Pt (space group Fm-3m, No. 225), unsupported Ø 0.86 nm nanowire with [100] axial orientation, made, 15 atoms per unit cell, T = 300 K, transport along the wire axis; RPBE on rescaled PBEsol geometries (remark: not checked against measurements); ballistic Landauer conductance 4.29 G₀; Sharvin conductance per unit area 0.557 ×10¹⁵ S/m²; specific ballistic conductance (G/A) divided by its bulk value 0.270; (σ/τ)/(σ/τ)_bulk at equal constant τ 0.0848; G↑/(G↑ + G↓) in the ballistic limit (↑ = majority spin) 50 %
reaction Ni(PF3)3(g) → Ni(PF3)2(g) + PF3(g); B2GP-PLYP-D3(BJ)//ωB97X-D3(BJ) (remark: not checked against measurements); bond dissociation energy at 0 K 1.80 eV
wz-ZnO:Mg (50 at.% of cations) with Mg in unbroken [0001] columns, Zn24Mg24O48 supercell, zero stress; r2SCAN (remark: the same calculation in r2SCAN+rVV10 missed its lab check); ε∞ (E ⊥ c) 3.38; ε∞,∥ 3.45
the gas-phase reaction BH2(OEt) → BH3 + MeCHO; PBE0-D3(BJ); size of the imaginary frequency along the reaction coordinate at the transition state 281 cm-1; dTS(C-H), breaking bond 2.114 Å; dTS(B-O), breaking bond 1.686 Å; internuclear distance of the partially formed B-H bond in the activated complex 1.232 Å